First-principles data

SevenNet-l3i5+D3(BJ) (machine-learned potential) run on Bi2SSe2 [R-3m], nanosheet, 2-layer finished: cleavage energy = 0.4 J m-2